First-principles data

rev-vdW-DF2 gives an ordered monolayer of the carboxylic acid C9H18O2 (R-COOH → RCOO* + ½ H2, R = octyl) on bare Co(0001) (3.81 molecules per nm², 1 per cell) (remark: not checked against measurements; uncertain by about 0.2 μB) an adsorption-induced change in the spin magnetic moment of the ferromagnetic slab of -0.1 μB per molecule.